{"formula": "beta-Si₃N₄", "case": "Fe_Si center, charge -2, spin 2, about Cs symmetry, nucleus: Fe with 4 N at 1.95 to 1.97 Å, part of the defect and with the most spin", "xc": "PBEsol on HSE06 geometries", "net spin on the atom (in its Voronoi cell) [electrons]": 3.347}
{"formula": "HfSiO₄", "sg": "I4₁/amd", "case": "V_Si center, charge -2, spin 1, about C2 symmetry, nucleus: Hf with 8 O at 2.05 to 2.27 Å, 2.05 Å from the atom with the most spin, mean of 2 alike", "xc": "PBEsol on HSE06 geometries", "remark": "this charge is never the stable one", "net spin on the atom (in its Voronoi cell) [electrons]": -0.001}
{"formula": "monoclinic HfO2", "sg": "P21/c", "case": "F on O's site next to interstitial F, charge -1, spin 1/2, on the O site with 3 Hf at a mean 2.08 Å, about C1 symmetry, nucleus: Hf with 7 O at 2.05 to 2.26 Å, 3.42 Å from the atom with the most spin", "xc": "HSE06", "net spin on the atom (in its Voronoi cell) [electrons]": 0.015, "net s spin on the atom (in its PAW sphere) [electrons]": 0.001, "net d spin on the atom (in its PAW sphere) [electrons]": 0.015}
{"formula": "zinc-blende InP", "sg": "F-43m", "case": "interstitial P, charge +2, spin 1/2, about C3v symmetry, nucleus: In with 4 P at 2.54 to 2.63 Å, 3.42 Å from the atom with the most spin, mean of 3 alike", "xc": "r2SCAN on HSE06 geometries", "remark": "this charge is never the stable one", "net spin on the atom (in its Voronoi cell) [electrons]": 0.016}
{"formula": "diamond cubic Si", "sg": "Fd3̄m", "case": "Bᵢ center, charge 0, spin 1/2, about Cs symmetry, nucleus: Si with 4 Si at 2.32 to 2.35 Å, 6.67 Å from the atom with the most spin", "xc": "r2SCAN on HSE06 geometries", "remark": "this charge is never the stable one", "net spin on the atom (in its Voronoi cell) [electrons]": 0.020}
{"formula": "α-Al₂O₃", "sg": "R3̄c", "case": "Cuᵢ center, charge +3, spin 1, about S6 symmetry, nucleus: Cu with 6 O at 1.92 Å, part of the defect and with the most spin", "xc": "PBEsol on HSE06 geometries", "net spin on the atom (in its Voronoi cell) [electrons]": 0.868}
{"formula": "sinoite (Si₂N₂O)", "case": "Hᵢ–V_Si complex, charge -2, spin 1/2, about C1 symmetry, nucleus: Si with 1 O at 1.63 Å and 3 N at 1.70 to 1.75 Å, 1.7 Å from the atom with the most spin", "xc": "DD-PBE0 on HSE06 geometries", "net spin on the atom (in its Voronoi cell) [electrons]": 0.016}
{"formula": "α-quartz SiO₂", "case": "Fᵢ–P_Si complex, charge +1, spin 1/2, about C1 symmetry, nucleus: Si with 4 O at 1.59 to 1.68 Å, 1.68 Å from the atom with the most spin", "xc": "PBEsol on HSE06 geometries", "remark": "HSE06, which gave the structure, may spread the hole too far", "net spin on the atom (in its Voronoi cell) [electrons]": -0.001}